Calculated properties

r2SCAN meta-GGA predicts that hexagonal K2GeF6 [No. 186] has an average phonon frequency of the K atoms of 119 1/cm, an average phonon frequency of the Ge atoms of 311 1/cm and an average phonon frequency of the F atoms of 312 1/cm.

r2SCAN+U gives orthorhombic B1 Ga1 Ni2 O5 [No. 55] an average phonon frequency of the Ni atoms of 233 1/cm, an average phonon frequency of the Ga atoms of 232 1/cm, an average phonon frequency of the B atoms of 899 1/cm and an average phonon frequency of the O atoms of 507 1/cm.

r2SCAN meta-GGA gives rhombohedral Ca-Pd compound Ca3Pd2 [No. 148] an average phonon frequency of the Ca atoms of 151 1/cm and an average phonon frequency of the Pd atoms of 81 1/cm.

r2SCAN+rVV10 gives orthorhombic Si(NH3)2F4·2NH3 [No. 64] an average phonon frequency of the Si atoms of 537 1/cm, an average phonon frequency of the N atoms of 572 1/cm, an average phonon frequency of the H atoms of 1720 1/cm and an average phonon frequency of the F atoms of 331 1/cm.

r2SCAN meta-GGA gives monoclinic C2 Cd1 O4 [No. 14] an average phonon frequency of the Cd atoms of 120 1/cm, an average phonon frequency of the C atoms of 968 1/cm and an average phonon frequency of the O atoms of 515 1/cm.

r2SCAN meta-GGA predicts that tetragonal NaAgF4 (sodium silver fluoride) [No. 140] has an average phonon frequency of the Na atoms of 175 1/cm, an average phonon frequency of the Ag atoms of 201 1/cm and an average phonon frequency of the F atoms of 292 1/cm.

r2SCAN+rVV10 gives RbK2Br3 [P-3m1] an average phonon frequency of the Rb atoms of 76 1/cm, an average phonon frequency of the K atoms of 112 1/cm and an average phonon frequency of the Br atoms of 76 1/cm.

r2SCAN meta-GGA gives Eu(CH3ON)2(HCO2)3 [C2] an average phonon frequency of the N atoms of 637 1/cm, an average phonon frequency of the H atoms of 1662 1/cm, an average phonon frequency of the Eu atoms of 131 1/cm, an average phonon frequency of the C atoms of 899 1/cm and an average phonon frequency of the O atoms of 459 1/cm.